Crystal  Space group  System  Method  Remark  Result
tetragonal P42/nmc ZrO2 co-doped with Y on 3.12% of cation sites and F on 1.56% of anion sites  -  fully relaxed Zr31YO63F supercell, one special quasi-random structure  LDA  not checked against measurements  direction-averaged optical permittivity 5.52
a-InGaO (In:Ga = 1:1)  -  Ga atom (bonded to 5 O; 3.48 Å from the defect) at an O vacancy holding two H (charge 0; as two H on metals; the missing O was bonded to 1 In and 2 Ga; nearest metals Ga at 1.9 Å, Ga at 2.0 Å, In at 2.2 Å, In at 3.2 Å and Ga at 3.2 Å)  r²SCAN  not checked against measurements; a learned potential made the glass; with the core hole its sign may differ  Ga 1s binding energy shift in the initial-state approximation, relative to the Ga mean in the pristine film 0.17 eV; initial-state Ga 1s core-level shift (CLS) from the same atom's binding energy in the pristine structure 0.06 eV
a-InGaO (In:Ga = 2:1)  -  In atom (bonded to 5 O at 2.03 to 2.45 Å), melt-quench model no. 1, without defects  r²SCAN with semicore states  such values missed their lab check, which had only other elements; a learned potential made the glass  quadrupole coupling constant C_Q of ¹¹⁵In 186 MHz
aqueous conversion of [SnF2(H2O)4]²⁺ (octahedral, singlet) to [SnF2(H2O)5]²⁺ (pentagonal bipyramidal, singlet)  -  atom balance closed with H2O(liq)  r²SCAN-D4/SMD//B3LYP-D4 with no outer waters  not checked against measurements  ΔG⦵ at 25 °C 6.6 kJ/mol
diamond cubic Si  -  defect pair of the lithium interstitial and a substitutional boron impurity, charge 0, atom: B with 4 Si at 2.09 to 2.13 Å and 1 Li at 2.20 Å, part of the defect  r²SCAN ΔSCF  such values missed their lab check, which had only other elements; one k-point can split like atoms by about 0.3 eV  B 1s binding energy minus that of boron substituting for silicon in charge state -1 0.65 eV; initial-state term of ΔEB(B 1s) (reference: B on the Si site, defect charge -1) 0.67 eV; core-hole screening contribution to the B 1s binding-energy shift with respect to substitutional B_Si with charge -1 -0.02 eV
Pd(001)/P4mm-KNbO3(001)/Pd(001) junction in short circuit  -  16 cation planes thick, ending in NbO2 below and KO above, fcc Pd strained to fit the film, abrupt single-domain model, polarized toward the top interface  PBEsol on r²SCAN+rVV10 geometries  the same calculation in HSE06 missed its lab check; carriers spilled into the film in r2SCAN+rVV10, so barriers and fields reflect a pinned band edge, not the interface  electron barrier Φe at the interface with negative bound polarization charge -0.15 eV; electron SBH at the interface on the head side of the polarization vector 0.33 eV; hole barrier height for polarization directed away from the interface 1.70 eV; φBp at the interface where P points from the film into the electrode 1.23 eV
BPSG with an atomic ratio B:P:Si = 3:2:14 (modeled as Si28B6P4O75)  -  one Ne atom, in the ring of 4 Si, 1 B, 2 P and 7 O atoms forming one cell's bottleneck, centered 2.02 Å from the closest atom of the undeformed glass, with a closest contact of 2.41 Å between Ne and O  r²SCAN+rVV10  the glass is a bond-switching model; the top is approximate, as no saddle converged  diffusion jump length λ 4.7 Å; largest net atomic displacement in the glass network on barrier crossing 0.2 Å; saddle-point energy of that single hop relative to its higher-energy endpoint (lower-precision settings) 0.48 eV; single-hop migration barrier from the deeper site (coarser settings) 0.50 eV
tetragonal (P42/nmc) HfO2 with Al on 6.25% of the cation sites, compensating vacancies on 1.56% of the O sites and uncompensated vacancies on 3.12% of the O sites  -  stress-free, one quasi-random Hf30Al2O61 cell  r²SCAN  not checked against measurements; the tetragonal cell is distorted, and is tetragonal only on average  smallest pseudocubic lattice constant 5.047 Å; length of the middle pseudocubic axis 5.051 Å; longest pseudocubic lattice constant 5.164 Å
AlMe2Cl adsorbed on Co(0001), with a full layer of H in fcc hollows  -  adsorbed without dissociation, 1.19/nm²  rev-vdW-DF2  not checked against measurements  ΔE_ads relative to ½ [Al(CH3)2Cl]2(g) 0.15 eV
HfZrO4  Pc, no. 7  iron dopant on a hafnium site, polar orthorhombic phase, Hf and Zr in alternate (001) planes, charge +2, spin 2, about C1 symmetry, nucleus: O with 1 Fe at 1.83 Å and 2 Zr at 2.14 to 2.22 Å, 1.83 Å from the atom with the most spin  HSE06  a lower, rearranged state exists; the ground state is unsure  oxygen-17 hyperfine interaction tensor eigenvalue closest to zero 5.51 MHz; intermediate-magnitude principal value of the ¹⁷O hyperfine tensor -7.02 MHz; ¹⁷O principal hyperfine coupling constant (largest in magnitude) -13.0 MHz; core-polarization contribution to the ¹⁷O isotropic hyperfine coupling constant 0.24 MHz
gas-phase dissociation Zn(NEtMe)2⁻ → Zn(NEtMe)⁻ + NEtMe  -  -  ωB97M-V//ωB97X-D3(BJ)  not checked against measurements; the ion is at best metastable  reaction energy for dissociation at 0 K 1.53 eV
SiF2(GeH3)2 + H2O reaction yielding SiF2(OH)(GeH3) + GeH4 in water  -  1 M undissociated species in pure water, implicit solvent only  r²SCAN-D4/SMD//B3LYP-D4  checked against only a few measurements  ΔG of reaction (25 °C) -110.2 kJ/mol
Cu  Fm-3m, no. 225  Cu-site Te at the energy barrier top for 1/6[11-2] shear on (111)  r²SCAN  -  QTAIM charge of Te in the site adjacent to the fault plane -0.15 e; shortest interatomic distance from Te at the site adjacent to the fault plane (closest site) 2.59 Å; net atomic charge of Te from Bader analysis, far from the fault -0.15 e; distance between Te and its closest neighboring atom, far from the fault 2.618 Å; ΔV_rel at a site remote from the fault plane 13.4 Å3
(100) HfF4  -  reaction Hf* + 4 F* + TMEDA(g) → Hf vacancy + HfF4(TMEDA)(g) (TMEDA = tetramethylethylenediamine) at a top Hf atom (originally bonded to 6 F), 1.52 nm² supercell  r²SCAN+rVV10  not checked against measurements  total reaction energy per atom removed 1.49 eV
reaction Ti(C2H5)CpCl2* + H* → TiCpCl2* + C2H6* on Al-terminated γ-TiAl(110)  -  -  optB88-vdW//rev-vdW-DF2  the same calculation in rev-vdW-DF2 missed its lab check; the barrier may be far too high, as the path may not begin at the reactant's lowest pose  energy barrier measured from the isolated adsorbed reactants 1.33 eV
SiBr on Mo(110) with 14.3 preadsorbed Si atoms per nm²  -  supercell area of 1.12 nm²  optB88-vdW//rev-vdW-DF2  the same calculation in rev-vdW-DF2 missed its lab check on clean surfaces  energy of formation from SiH4(g), HBr(g) and H2(g) -1.12 eV; shift in adsorption energy vs. the clean surface (positive if weaker) 1.32 eV